Simulation summary

When an O atom (bonded to 3 Ga; 3.46 Å from the defect) at an O vacancy with one H 2.6 Å away (charge -1; as H on metal; the missing O was bonded to 4 Ga; the metals nearest to the vacant site are Ga at 1.5 Å, Ga at 1.8 Å, Ga at 2.3 Å, Ga at 2.3 Å and Ga at 3.3 Å) in am-Ga2O3 is calculated with r2SCAN (remark: not checked against measurements; a learned potential made the glass; metals trap two of the electrons; without the cell's charged background, about 0.2 eV higher per unit of positive charge; with the core hole its sign may differ), the initial-state O 1s binding-energy shift (relative to its element's mean in the defect-free film) is -0.02 eV and the initial-state O 1s binding-energy shift (relative to the same atom without the defect) is -0.27 eV.

When an N atom (bonded to 2 C and Ti; one of 2 alike) of intact adsorbed Ti(NMe2)4 on bare (001) surface of C54-TiSi2 (coverage 0.64 per nm²) is calculated with PBEsol ΔSCF on r²SCAN+rVV10 geometries (remark: its lab check passed, but had no case like this; the thin slab distorts; the surface is metastable, as it has a lower form; partly dissociated, with a bond stretched by over 18%), the core-level N 1s binding energy (from the Fermi level, calibrated to one measured line) is 398.06 eV.

When Ru at the Σ9 (221)[1-10] symmetric tilt grain boundary in fcc Ir (substituting for Ir, 1.13 solute atoms per nm²) is calculated with LAK + Landauer transport (remark: the same calculation in r2SCAN missed its lab check on pure metals' clean boundaries; may not be converged), the specific resistance added to the clean boundary's is 0.011 fΩ m², the specific resistance is 0.685 fΩ m², the mean electron reflection probability is 56.9 % and the Landauer conductance per area is 0.8298 ×10¹⁵ S/m².

We ran PBEsol on HSE06 geometries on K_i in alpha-quartz SiO2 (P3221, #154) (charge 0, spin 1/2, about C1 symmetry, nucleus: O with 2 Si at 1.59 to 1.72 Å and 1 K at 2.46 Å, 1.72 Å from the atom with the most spin) (remark: this charge is never the stable one) and found that its isotropic ¹⁷O hyperfine coupling a is -29.6 MHz, its axial ¹⁷O hyperfine coupling b (A∥ = a + 2b) is -2.42 MHz, its quadrupole coupling eQVzz/h of ¹⁷O is -5.60 MHz and its net spin on the atom (in its Voronoi cell) is 0.022 electrons.

We ran r2SCAN on Cl hopping between interstitial positions in tetragonal Ti2N (P42/mnm, #136) (at rest Cl takes a site of N and pushes that atom out, at the highest saddle for diffusion in three dimensions, Cl next to 6 Ti, host N displaced off the lattice sites) and found that its shortest Cl-Ti distance is 2.23 Å and its distance of Cl from the nearest ideal N site (a vacated one) is 0.03 Å.

When a Zr atom (bonded to 5 O at 2.06 to 2.33 Å and 2 N at 2.09 to 2.73 Å; bonded to the added N; 2.7 Å into the amorphous ZrO2 from the electrode's outer plane) at N on O's site (2.0 Å into the amorphous ZrO2 from the electrode's outer plane) in a stack of TiN(001)/amorphous ZrO2/TiN(001) with an excess of 5.2 O atoms nm⁻² is calculated with r²SCAN ΔSCF (remark: atoms' shifts narrowly missed their lab check; one small model of the interface; the shift's zero is unsure by a few tenths of an eV), the core-level Zr 3d binding-energy shift (relative to the mean line 3 to 5.5 Å from the metal in the amorphous ZrO2 without the defect) is -0.27 eV.

When F on O's site next to Ge on La's site in hexagonal La2O3 (P-3m1) (in its lowest form at each charge) is calculated with HSE06 (remark: not checked against measurements), the relaxation volume (charge +2, Fermi level at the valence band top) is 2.2 Å³, the relaxation volume (charge +2, Fermi level at the conduction band bottom) is 3.9 Å³, the slope of the formation energy with tensile biaxial strain in the (001) plane (charge +2, Fermi level at the valence band top) is 193 meV/%, the slope of the formation energy with tensile strain under uniaxial stress along [100] (charge +2, Fermi level at the valence band top, minimum over orientations) is -1 meV/% and the slope of the formation energy with tensile strain under uniaxial stress along [100] (charge +2, Fermi level at the valence band top, maximum over orientations) is 50 meV/%.

When V_O with added S near the a-HfO2/a-SiO2 interface (0.3 Å into the amorphous HfO2 from interface 1) is calculated with HSE06 (remark: one site in one model), the net spin moment (charge state +1) is 1 μB, the length of the S atom's shortest bond, to Si (charge state +1) is 2.125 Å, the intrinsic atomic orbital (IAO) charge of the S atom (charge state +1) is -0.12 e and the largest Hirshfeld spin of one atom, on S (charge state +1) is 0.74 μB.